DFT results

Crystal & Space group & System & Method & Result \\
\hline
C & Fd-3m & B on C's site next to S on C's site, charge 0, spin 1/2, about Cs symmetry, nucleus: C with 3 C at 1.50 to 1.55 Å and 1 S at 1.70 Å, 1.7 Å from the atom with the most spin, mean of 2 alike & HSE06 & ¹³C isotropic hyperfine parameter a_iso 110 MHz; ¹³C anisotropic hyperfine parameter b (A∥ = a + 2b) 10.3 MHz; Voronoi spin population of the atom 0.106 electrons; s-orbital spin population in the atom's PAW sphere 0.015 electrons; Np↑ − Np↓ in the atom's PAW sphere 0.048 electrons \\
4H-SiC & - & pair made of a vanadium atom occupying a silicon lattice site and a carbon vacancy, 4H polytype, charge 0, spin 1/2, on the hexagonal site of C and the hexagonal site of Si, about Cs symmetry, nucleus: C with 3 Si at 1.86 to 1.89 Å and 1 V at 2.05 Å, 2.05 Å from the atom with the most spin, mean of 2 alike & DD-PBE0 on HSE06 geometries & ¹³C isotropic hyperfine parameter a_iso -19.7 MHz; ¹³C anisotropic hyperfine parameter b (A∥ = a + 2b) -0.46 MHz; Voronoi spin population of the atom -0.013 electrons \\